the gas-phase protolysis Ti(OH)I3 + H2O → Ti(OH)2I2 + HI was studied in ωB97X-D3(BJ), where its second reactant's reacting H–O bond length equals 0.96 angstrom and its MBO of the reacting H–O bond in reactant 2 equals 1.00.